{"compound": "O vacancy near the amorphous Al2O3/amorphous InGaZn4O7 interface", "system": "1.0 angstroms inside the InGaZn4O7 (amorphous) from interface 1", "method": "HSE06", "remark": "one site in one model; one charge is only metastable; the glass itself may hold the carrier; a lower structure may be missing; this method missed its lab check", "E(+2/+1) − E_V, with E_V of amorphous InGaZn4O7 [eV]": 3.21, "E(+2/0) − E_V, with E_V of amorphous InGaZn4O7 [eV]": 2.54}
{"compound": "O vacancy near the amorphous HfO2/amorphous InGaZn4O7 interface", "system": "0.6 angstroms inside the InGaZn4O7 (amorphous) from interface 1", "method": "HISS", "remark": "one site in one model; a metastable level in HSE06; the glass itself may hold the carrier; the same calculation in HSE06 missed its lab check", "E(+1/0) − E_V, with E_V of amorphous InGaZn4O7 [eV]": 3.15}